1. Y5Zr3N8 [R-3m, #166]: PBEsol K0 208 GPa
2. TaNbNiAl [F-43m, #216], in the TaMoNiAl lattice: PET-OMat-S (machine-learned potential) VRH shear modulus G 29.98 GPa, Young's modulus (Voigt–Reuss–Hill average) 85.39 GPa, C11 214.4 GPa, C12 174.2 GPa, C44 39.24 GPa, Poisson's ratio from the Hill-averaged bulk and shear moduli 0.424
3. HfAu4Hg [C2/m, #12]: r2SCAN (remark: doubtful: it relaxed to a cell whose proportions differ from the given one's by over 8%) heat of formation -0.29 eV per atom
4. GaAlPAs [P3m1], +3% biaxial strain in the (0001) plane, other dimensions held: HSE06 calculated minimum direct band gap 1.586 eV, direction-averaged hole mass mh (harmonic mean) 0.235 m0
5. SnHg4SeTe4 [I4/mmm, #139]: r2SCAN heat of formation -0.12 eV per atom
6. LiH3O2 [C2/m, #12], biaxial ε∥ = +0.75%, (001) plane: r2SCANh calculated energy band gap 6.46 eV
7. ScPd2Sb [P63/mmc]: PET-OMat-S (machine-learned potential) average volume per atom 19.0 Å³/atom
8. C2H3N [P21/c, #14], under 3 GPa pressure: r2SCAN+D3(BJ) calculated minimum direct band gap 6.709 eV